DFT results

| Compound | Space group | Case | Functional | Rigidity modulus [GPa] | Elastic modulus (E) [GPa] |
|---|---|---|---|---|---|
| chromium jarosite (KCr3(SO4)2(OH)6) | - | - | r2SCAN+U | 44 | 104 |
| LuNiP | I41md | - | r2SCAN meta-GGA | 71 | 183 |
| B3 O6 Pr1 | C2/c | - | r2SCAN+rVV10 | 61 | 160 |
| Ge3 Li1 Sb1 Te5 | R3m | - | r2SCAN+rVV10 | 21 | 53 |
| Cu3 Mg2 Si1 | R-3m | - | DFT (PBE) | 64 | 157 |
| NaI·H2O | Pmma | - | r2SCAN+rVV10 | 8 | 21 |
| MoSi2-type Ti2Pd | I4/mmm | - | r2SCAN meta-GGA | 65.4 | 172 |
| Pb2TiVO6 | Pmm2 | - | r2SCAN+U | 46 | 114 |
| Br1 Hg5 O3 | P-1 | - | r2SCAN+rVV10 | 11 | 29 |
| Ag8Ge | I4/mmm | - | r2SCAN+rVV10 | 27 | 74 |
| Gd1 H2 Rh1 | P4/mmm | - | r2SCAN meta-GGA | 35 | 95 |
| Bi2 Cd1 Cs1 O6 | P-1 | - | r2SCAN+rVV10 | 16 | 43 |
| CdP2O6 | Pbca | - | r2SCAN+rVV10 | 31 | 80 |
| ThCr2Si2-type LaCo2Si2 | I4/mmm | - | r2SCAN meta-GGA | 82.2 | 201 |
| RbPt2S3 | R-3m | - | r2SCAN meta-GGA | 16.9 | 44 |
| S4 Sn1 Ti5 | P-6m2 | no spin | DFT (PBE) | 81 | 201 |